| formula | symmetry | functional | result |
|---|---|---|---|
| γ′-TiCo3 | - | PBEsol+DMFT | largest long-lived d-shell local moment in the paramagnetic state 0.374 μB; largest instantaneous d-shell moment m_inst 1.617 μB |
| MgSc5N6 | No. 12 | PET-OMAD-S (machine-learned potential) | ΔEf -1.81 eV atom⁻¹ |